First-principles data

compound, system, functional, Wiberg index of the scissile Ga–As bond to the leaving group, IAO atomic charge at the Ga centre [e], leaving-arsenic IAO charge [e], Wiberg bond index (WBI) for the incipient Ga–O bond
first activated complex in the wet oxidation of the Ga-As bond of GaAs cluster Ga(OH)2(H2O)-AsH2 by H2O2 in aqueous solution, "3 further explicit waters, etchant at 1 mol/L, multistep oxidation; at this point: Ga-O forms, Ga-O breaks and 3 H transfers", ωB97M-V/SMD//B3LYP-D4, 0.95, 1.01, -0.13, 0.44